Calculated properties

Within r2SCAN, Sr2ZnO3 [C2/c] is found to have a phonon cutoff frequency of 668 cm^-1, a highest zone-center longitudinal optical phonon frequency of 668 cm^-1, a phonon band center of 254 cm^-1, a Debye temperature from the mean lattice vibrational frequency of 488 K, a width of the largest phonon bandgap of 67 cm^-1 and a zero-point vibrational energy of 47.3 meV per atom.